Calculated properties

α-cristobalite SiO2(101) slab terminated by 4.9 single Si–OH groups per nm² of surface, etch step (*O)SnF3 + H2O(g) → *OH + SnF3(OH)(g) (H2O breaking the last Sn-O back bond; once the site has reacted with 2 HF; Sn in place of the reacting Si atom; the site also has a dative bond to *OH), 1.63 nm² surface cell / HSE06-D3(BJ)//r2SCAN+rVV10 with a ωB97M-V cluster correction (remark: not checked against measurements; a better way to the gas may need less; other bonds change too) / desorption energy of the gas-phase product 1.74 eV